Q: What does r²SCAN give for monoclinic MnPd₁₅S₁₆(001) surface [C2/m]?
A: The surface energy is 1.0 J m-2.

Q: What does r²SCAN give for trigonal LaZr₂CN₂(011̄1) surface [P3̄m1]?
A: The surface energy is 1.4 J m-2.

Task: estimate the r2SCAN+rVV10 result for monoclinic Bi₂MgTe₄(102̄) surface [C2/m].
Answer: surface energy 0.4 J m-2

Q: What does r2SCAN+D4 give for monoclinic ordered BiCd₀.₅Zn₀.₅O₂Cl(110) surface [Pm]?
A: The surface energy is 0.6 J m-2.

Q: What does r²SCAN give for the (100) surface of SrSO4 [Cmcm]?
A: The surface energy is 0.3 J m-2.

Task: estimate the r2SCAN+rVV10 result for orthorhombic MgScInS₄(001) surface [Imma] (remark: may be polar).
Answer: surface energy 0.9 J m-2

Task: estimate the r²SCAN result for hexagonal Mn₂Ni₃Si(101̄0) surface [P6₃/mmc].
Answer: surface energy 2.2 J m-2

Task: estimate the r²SCAN result for the (10-12) surface of BaSrAlTaO6 [P63/mmc].
Answer: surface energy 1.6 J m-2

Task: estimate the r²SCAN result for orthorhombic Cu₂GeTeSe₂(112) surface [Imm2].
Answer: surface energy 0.4 J m-2

Task: estimate the r²SCAN result for the (101) surface of LuNiSn [Pnma] (no spin).
Answer: surface energy 1.3 J m-2

Q: What does r²SCAN give for trigonal MnNi₂Al₃(112̄0) surface [P3̄m1]?
A: The surface energy is 1.6 J m-2.

Task: estimate the r²SCAN result for hexagonal TaWN₂(202̄1) surface [P6̄m2].
Answer: surface energy 2.0 J m-2

Task: estimate the r2SCAN+rVV10 result for the (201) surface of Rb2GeCl4 [P21212].
Answer: surface energy 0.2 J m-2

Q: What does GGA-PBEsol give for cubic Ti₃VCo₂O(110) surface [Fd3̄m]?
A: The surface energy is 2.7 J m-2.

Q: What does r2SCAN+rVV10 give for tetragonal Y₅Ag₂Sb(114) surface [I4/mcm]?
A: The surface energy is 1.2 J m-2.

Q: What does r²SCAN give for cubic LiScCuAl(100) surface [F4̄3m]?
A: The surface energy is 1.6 J m-2.

Task: estimate the r2SCAN+rVV10 result for tetragonal Cs₃Al₁₂O₄N₁₀(001) surface [P4̄2m].
Answer: surface energy 0.0 J m-2

Task: estimate the r2SCAN+rVV10 result for the (011) surface of K2Ge2SiO7 [P21].
Answer: surface energy 0.8 J m-2

Task: estimate the GGA-PBEsol result for tetragonal Ba₂Sc₂O₅(102) surface [P4/mmm].
Answer: surface energy 0.6 J m-2

Q: What does r²SCAN give for tetragonal K₃Cr₂V₂F₁₃(114) surface [I4/mmm]?
A: The surface energy is 0.3 J m-2.

Task: estimate the r²SCAN result for tetragonal Zn₄PS₂I(101) surface [I4̄].
Answer: surface energy 0.5 J m-2

Q: What does r²SCAN give for the (100) surface of BeZnGe2As4 [P-42c]?
A: The surface energy is 1.0 J m-2.

Task: estimate the r²SCAN result for the (001) surface of Na2Ca(CO3)2 [P-4].
Answer: surface energy 0.4 J m-2

Q: What does r2SCAN+U+rVV10 give for the (-111) surface of Bi2CuO4 [P-1]?
A: The surface energy is 0.6 J m-2.